{"formula": "amorphous In-Ga-Zn oxide (In:Ga:Zn = 1:1:2)", "case": "Zn atom (bonded to 4 O; 3.56 Å from the defect) at an O vacancy (charge 0; the missing O was bonded to 1 Ga and 3 Zn; nearest metals Ga at 1.4 Å, Zn at 1.7 Å, Zn at 2.0 Å, Zn at 2.2 Å and In at 2.9 Å)", "xc": "r2SCAN", "remark": "not checked against measurements; a learned potential made the glass; with the core hole its sign may differ", "initial-state Zn 1s binding-energy shift (relative to its element's mean in the defect-free film) [eV]": -0.16, "initial-state Zn 1s binding-energy shift (relative to the same atom without the defect) [eV]": -0.02}